Calculated properties

According to r2SCAN, the O interstitial in platinum dialuminide (PtAl2) (space group Fm-3m) has a relaxation volume (192-site supercell) of 11.4 Å³, a distance from the defect atom to the nearest Al atom of 1.73 Å and a Bader charge of the O defect atom of -1.56 e.

At the transition-state theory on r2SCAN+rVV10 (no better than guessing on published processes) level, the initial uptake of HfCl4 after the inhibitor 1,2,4-triazole (100 Pa; a layer with a one-molecule gap in each cell wherever it stays) on bare Cu(111) vs. a-SiO2 (4.1 OH/nm²) (precursor partial pressure 10 Pa) (remark: this method missed its lab check on sticking probabilities; first steps on ideal surfaces, not a film's selectivity; one patch of a glass that a learned potential made; the limits are for a further step that takes 1 s or no time; the slab has a lower form; this approach missed its lab check on selectivity; uptake on Cu(111) may be too high) shows a lower limit of log10 of the uptake rate on Cu(111) over that on SiO2 (350 °C) of -2.6 and a upper limit of log10 of the uptake rate on Cu(111) over that on SiO2 (350 °C) of 0.0.

According to r2SCAN, an O atom (neighbours Ga at 1.83 Å (which has 4 O), Ga at 1.86 Å (4 O), Ga at 1.94 Å (3 O); 3.0 Å from the defect) at an O vacancy (charge 0; the missing O was bonded to 1 In and 2 Ga; nearest metals Ga at 1.6 Å, Ga at 1.7 Å, In at 2.2 Å, In at 3.3 Å and Ga at 3.5 Å) in non-crystalline In-Ga oxide of metal composition In:Ga = 1:2 (remark: such values missed their lab check; a learned potential made the glass) has a quadrupole coupling C_Q of ¹⁷O of 5.99 MHz and a field-gradient asymmetry η of 0.42.

According to RPBE on rescaled r2SCAN geometries, H bound to the Ti vacancy in titanium disilicide (TiSi2) (space group Fddd) (2 Si and 1 Ti around the H atom, energy to form the vacancy counted, H2 gas as the H source, removed Ti placed in a pure Ti reservoir) (remark: not checked against measurements) has a solution energy (without zero-point energy) of 4.25 eV and a solution energy (with zero-point energy from r2SCAN) of 4.29 eV.